Formula  Symmetry  Theory  Remark  Result
MnHgNaCl₅  C2/c, monoclinic  r2SCAN+U+rVV10  -  energy above hull 80 meV/atom; density 3.66 g/cm³; formation energy with spin-orbit coupling -1.341 eV/atom
InPd₇Sb₂P₂  I4/mmm, tetragonal  r2SCAN  -  quadrupole coupling size (Sb) 114 MHz; highest NQR line (Sb) 34.1 MHz; field gradient Vzz (P) -3.81 ×10²¹ V/m²; field gradient's asymmetry (P) 0.00
Na₃Ac₂B₃O₉  Amm2, orthorhombic  r2SCAN shifted to the HSE06 gap  -  refractive index at long wavelengths 1.68; electronic permittivity 2.82; refractive index at 589 nm 1.70; birefringence at long wavelengths 0.014; birefringence at 589 nm 0.014; Abbe number 59
GaTiSc₂N  P4/mmm, tetragonal  r2SCAN  -  states at the Fermi level per eV per atom of its element (Sc 3d) 0.50; states at the Fermi level per eV per atom of its element (Ti 3d) 0.83; states at the Fermi level per eV per atom of its element (Ga 4s) 0.004; states at the Fermi level per eV per atom of its element (Ga 4p) 0.039; states at the Fermi level per eV per atom of its element (N 2p) 0.033
OsNa₅O₄N  Cmcm, orthorhombic  r2SCAN  -  net moment 0.00 μB/atom
TiPd2Pt3  Cmmm  r2SCAN  -  shear modulus 87.0 GPa; Young's modulus 232 GPa; Poisson ratio 0.33; density 15.6 g/cm³; hydrostatic bulk modulus 230 GPa; universal anisotropy index 0.62
FeYC  Imma, orthorhombic  r2SCAN  -  largest spin moment within a sphere 1.98 μB
Ag₂CuPd  P4/mmm, tetragonal  r2SCAN  -  interband ε2 (3 eV) 9.8; interband ε2 (5 eV) 4.1
layered perovskite TiYNaO₄  Pbcm, orthorhombic  r2SCAN  -  hole mass (along c) 0.69 m_e; hole mass (along b) 2.4 m_e
Ir₃MgLa₂Si₄  P4̄m2, tetragonal  r2SCAN  -  absorption of a small sphere in water (400 to 700 nm) 22 μm²/μm³; absorption of a small sphere in water (700 to 1350 nm) 6.1 μm²/μm³
C₆H₆OS₄  Cc, monoclinic  r2SCAN + spin-orbit coupling  -  valence spin splitting 0.00 meV; conduction spin splitting 0.00 meV
RuMnV₆  Amm2, orthorhombic  r2SCAN  -  site moments (Mn) 1.41 μB; site moments (Ru) 0.18 μB
TbKCs₂Cl₆  Fm3̄m, cubic  r2SCAN+rVV10 shifted to the HSE06 gap  4f levels left out  refractive index at long wavelengths 1.63; electronic permittivity 2.66; refractive index at 589 nm 1.65; Abbe number 45; onset of direct absorption at 1 per μm 6.78 eV; calculated onset above band gap 0.17 eV
Ga₃Rh₄Mg  Pmmm, orthorhombic  r2SCAN  -  states at the Fermi level per eV per atom of its element (Rh 4d) 0.25; states at the Fermi level per eV per atom of its element (Ga 4s) 0.014; states at the Fermi level per eV per atom of its element (Ga 4p) 0.089
Sn₃PdV₁₂  Pmmm, orthorhombic  r2SCAN  -  energy of formation -0.12 eV/atom
Pt₉CrSb₂  P4/mmm, tetragonal  r2SCAN  -  electrons per atom (filled shells, Cr 3d) 4.9; band centre from the Fermi level (filled shells, Cr 3d) -1.74 eV; electrons per atom (filled shells, Pt 5d) 9.0; band centre from the Fermi level (filled shells, Pt 5d) -3.56 eV; electrons per atom (filled shells, Sb 5s) 1.7; band centre from the Fermi level (filled shells, Sb 5s) -10.40 eV